{"compound": "CaY2Te3", "space_group": "P-3m1", "method": "r2SCAN+SOC", "DOS within ~0.4 eV of E_F [states/eV per atom]": 0.378}
{"compound": "Pd₆MnHf", "space_group": "P6₃/mmc, no. 194", "system": "Cr replacing Mn (Cr_Mn), 25% Cr-doped", "method": "AM05", "DOS within ~0.4 eV of E_F [states/eV per atom]": 0.718, "DOS spin polarization near E_F [%]": 21.75, "net magnetic moment of the simulation cell (spin only) [Bohr magnetons]": 13.98, "largest local spin magnetic moment μ_spin [Bohr magnetons]": 3.748}
{"compound": "Ga₂Co₃Fe₃", "space_group": "Pmmm, no. 47", "system": "Pt replacing Fe (Pt_Fe) (next to 4 Fe and 4 Ga), 16.7% Pt-doped", "method": "PBEsol", "DOS within ~0.4 eV of E_F [states/eV per atom]": 0.664, "DOS spin polarization near E_F [%]": -23.73, "net magnetic moment of the simulation cell (spin only) [Bohr magnetons]": 19.64, "largest local spin magnetic moment μ_spin [Bohr magnetons]": 2.763}
{"compound": "Bi₃Pd₁₂Zr", "space_group": "P4/mmm, no. 123", "system": "neutral Pd vacancy (V_Pd) (site 1 of 5), 32-atom simulation cell", "method": "r2SCAN-L", "DOS within ~0.4 eV of E_F [states/eV per atom]": 0.544}
{"compound": "La₃Sb", "space_group": "Pm-3m, no. 221", "system": "Ga replacing Sb (Ga_Sb), 1 in every 8 substituted", "method": "HSE06", "DOS within ~0.4 eV of E_F [states/eV per atom]": 0.981}
{"compound": "dhcp aluminium", "system": "neutral monovacancy (V_Al) (site 1 of 2), 36-atom simulation cell", "method": "WC", "DOS within ~0.4 eV of E_F [states/eV per atom]": 0.380}
{"compound": "NaCd7O8", "space_group": "Fmmm", "system": "close pair", "method": "PBEsol", "DOS within ~0.4 eV of E_F [states/eV per atom]": 0.532, "pair binding energy (negative = bound) [eV]": 0.096}
{"compound": "Pd₉PtNb₂", "space_group": "P4/mmm, no. 123", "system": "neutral Pd vacancy (V_Pd) (site 3 of 4), 24-atom simulation cell", "method": "HSE06", "DOS within ~0.4 eV of E_F [states/eV per atom]": 0.349}
{"compound": "Mo₈W₃Ta", "space_group": "Immm, no. 71", "method": "r2SCAN+SOC", "DOS within ~0.4 eV of E_F [states/eV per atom]": 0.488}
{"compound": "Nb₃Te₄", "space_group": "P6₃/m, no. 176", "system": "Cl replacing Te (Cl_Te) (6-fold site), 1 in every 16 substituted", "method": "MS0", "DOS within ~0.4 eV of E_F [states/eV per atom]": 0.379}
{"compound": "TiHf₅C₃N₃", "space_group": "P3m1, no. 156", "system": "O replacing N (O_N) (site 2 of 3), 1 in every 9 substituted", "method": "HSE06", "DOS within ~0.4 eV of E_F [states/eV per atom]": 0.207}
{"compound": "Pt₈LaSr₃", "space_group": "Cm, no. 8", "system": "neutral La-on-Sr antisite defect (La_Sr) (next to 1 La, 12 Pt and 3 Sr), 36-atom simulation cell", "method": "MGGAC", "DOS within ~0.4 eV of E_F [states/eV per atom]": 0.563}